Computed values

Task: estimate the LAK on r2SCAN geometries result for an O atom (bonded to 3 In and 1 Ga; 3.29 Å from the defect) at an O vacancy (charge 0; the missing O was bonded to 1 In, 1 Ga and 2 Zn; nearest metals Ga at 1.7 Å, Zn at 1.8 Å, Zn at 2.3 Å, In at 2.4 Å and Zn at 3.2 Å) in amorphous InGaZnO4 (remark: such values missed their lab check; a learned potential made the glass; the sign means little, as η is near 1).
Answer: C_Q (e²qQ/h) of ¹⁷O -2.44 MHz